Computed values

1. amorphous Si3N4 with NH2 and NH surface densities of 4.3 and 4.3 nm⁻², etch step (*N)2SiF2 + HF(g) + HF(g) → (*N)SiF3 + *NH + HF(g) (HF breaking the Si-N back bond, with a second HF as the proton's relay; once the site has reacted with 1 HF), at the Si that starts bonded to F at 1.59, F at 1.61, N at 1.73 and N at 1.75 Å, whose 1.73 Å bond breaks, 1.16 nm² cell: transition-state theory on HSE06-D3(BJ)//r2SCAN+rVV10 (remark: r2SCAN+rVV10 missed its lab check on barriers; a higher saddle may lie on the way; a proton is already shared or passed in the adsorbed state; its edge-sharing tetrahedra may be unusually reactive; one patch of a glass that a learned potential made; one site of one small amorphous model; the surface is metastable, as it has a lower form) log base 10 of the per-second reaction rate constant of the adsorbed species at 25 °C -15.7, log base 10 of the per-second reaction rate constant of the adsorbed species at 250 °C -3.5, log base 10 of the per-second reaction rate constant of the adsorbed species at 600 °C 2.9
2. otherwise bare Ge(001)-(2×1), reaction PHC(CH3)3* → PC(CH3)3* + H* (decomposition of an adsorbed fragment; the group's H moves to a surface Ge atom that is bonded to its site, and its P atom bonds to a surface Ge atom that is bonded to its site) at neighbouring atoms of two dimers in one row (Ge-PHC(CH3)3 and Ge-H), 2.56 nm² cell: transition-state theory on r2SCAN+rVV10 (remark: this method missed its lab check on barriers) log10[k(300 °C)/s⁻¹] 6.2, log10[k(400 °C)/s⁻¹] 7.2, log10[k(500 °C)/s⁻¹] 8.0
3. Si(111), with one OH on each top Si atom, reaction O-H* + InMe3 → O-InMe2* + CH4 (first ligand exchange), 1.15 nm² cell: transition-state theory on HSE06-D3(BJ)//r2SCAN+rVV10 with a ωB97M-V cluster correction (remark: r2SCAN+rVV10 missed its lab check on barriers) base-10 log of the elementary-step rate constant, in s⁻¹, from the adsorbed initial state at 300 °C 6.4, base-10 log of the elementary-step rate constant, in s⁻¹, from the adsorbed initial state at 400 °C 7.3
4. Si(110):H, reaction H* + H* → H2(g) (recombinative desorption) at two top atoms that face each other across a trough (Si-H and Ge-H), 1.25 nm² cell: transition-state theory on r2SCAN+rVV10 (remark: this method missed its lab check on barriers) log10[k(400 °C)/s⁻¹] -1.1, log10[k(600 °C)/s⁻¹] 2.6, log10[k(800 °C)/s⁻¹] 4.9, log10[k(1000 °C)/s⁻¹] 6.4
5. amorphous SiO2 surface with 1.4 free OH/nm², etch step (*O)3Si(OH) + HF(g) + H2O(g) → (*O)2SiF(OH) + *OH + H2O(g) (HF breaking the Si-O back bond, with H2O as the proton's relay), at the Si that starts bonded to O at 1.62, O at 1.63, O at 1.65 and O at 1.66 Å, whose 1.66 Å bond breaks, 1.45 nm² cell: transition-state theory on RPBE//r2SCAN+rVV10 (remark: r2SCAN+rVV10 missed its lab check on barriers; one patch of a glass that a learned potential made; one site of one small amorphous model; the surface is metastable, as it has a lower form) log base 10 of the per-second reaction rate constant of the adsorbed species at 25 °C -5.9, log base 10 of the per-second reaction rate constant of the adsorbed species at 250 °C 1.7, log base 10 of the per-second reaction rate constant of the adsorbed species at 600 °C 5.7
6. hydroxylated alpha-Al2O3 (0001) surface with 15.3 bridging OH groups per square nanometre, reaction (O)2Al(OiPr)* + H2O → (O)2Al(OH)* + iPrOH (co-reactant's ligand exchange; following O-H* + AlMe2(OiPr) → O-AlMe(OiPr)* + CH4 and then O-H* + O-AlMe(OiPr)* → (O)2Al(OiPr)* + CH4; the grafted Al is bonded to two O and one OH of the surface), 1.37 nm² cell: transition-state theory on rev-vdW-DF2//r2SCAN+rVV10 (remark: r2SCAN+rVV10 missed its lab check on barriers; the products lie above the transition state) log10[k(300 °C)/s⁻¹], starting from the adsorbed state 6.6, log10[k(400 °C)/s⁻¹], starting from the adsorbed state 7.5
7. β-ZrF4(100), ligand transfer F* + Ga(NMe2)3 → NMe2* + GaF(NMe2)2, which hands NMe2 to a top Zr atom (originally bonded to 6 F), 1.54 nm² cell: transition-state theory on rev-vdW-DF2//r2SCAN+rVV10 (remark: r2SCAN+rVV10 missed its lab check on barriers; a lower path may exist; the products lie above the transition state) log10 of the kinetic constant in s⁻¹ for the adsorbed molecule passing over the barrier at 150 °C 5.4, log10 of the kinetic constant in s⁻¹ for the adsorbed molecule passing over the barrier at 250 °C 6.8, log10 of the kinetic constant in s⁻¹ for the adsorbed molecule passing over the barrier at 350 °C 7.8
8. hydroxylated rutile SnO2(110) with terminal OH at 4.7 nm⁻² and bridging OH at 4.7 nm⁻², reaction O-H* + O-SnBr3* → (O)2SnBr2* + HBr (later ligand exchange; following O-H* + SnBr4 → O-SnBr3* + HBr; the grafted Sn is bonded to one O and one OH of the surface), 1.29 nm² cell: transition-state theory on ωB97M-V//r2SCAN+rVV10 (remark: r2SCAN+rVV10 missed its lab check on barriers; sensitive to the slab's thickness; the products lie above the transition state) log10[k(100 °C)/s⁻¹] -0.5, log10[k(200 °C)/s⁻¹] 2.5, log10[k(300 °C)/s⁻¹] 4.5, log10[k(400 °C)/s⁻¹] 5.9